First-principles data

Q: What does DFT-r2SCAN give for Ni2ZnGe2 (P-3m1)?
A: The ρ(300 K) for 8 nm × 8 nm wire from r2SCAN is 21.7 μΩ cm.

Q: What does DFT-r2SCAN give for Sc3GaN (Pm-3m)?
A: The ρ(300 K) for 8 nm × 8 nm wire from r2SCAN is 49.4 μΩ cm.

Q: What does DFT-r2SCAN give for C40 NbSi2 (P6222)?
A: The ρ(300 K) for 8 nm × 8 nm wire from r2SCAN is 34.0 μΩ cm.

Task: estimate the DFT-r2SCAN result for ZrWSi (Pnma).
Answer: ρ(300 K) for 8 nm × 8 nm wire from r2SCAN 43.7 μΩ cm

Q: What does DFT-r2SCAN give for Hf2V2C3 (C2/m)?
A: The ρ(300 K) for 8 nm × 8 nm wire from r2SCAN is 40.4 μΩ cm.